According to ωB97M-V//ωB97X-D3(BJ), gaseous Si(iBu)F2 (name: difluoro(isobutyl)silicon) has an RMS radius of the vertically ionized orbital of 1.7 Å. At the ωB97M-V//ωB97X-D3(BJ) level, gaseous SiF2(NEt2) (name: (diethylamido)difluorosilicon) shows an RMS radius of the vertically ionized orbital of 1.8 Å. According to ωB97M-V//ωB97X-D3(BJ), gaseous GaMe2(SiCl3) (name: dimethyl(trichlorosilyl)gallium) has an RMS radius of the vertically ionized orbital of 2.3 Å. According to ωB97M-V//ωB97X-D3(BJ), gaseous AlH(SiMe3) (name: hydrido(trimethylsilyl)aluminium) has an RMS radius of the vertically ionized orbital of 2.0 Å.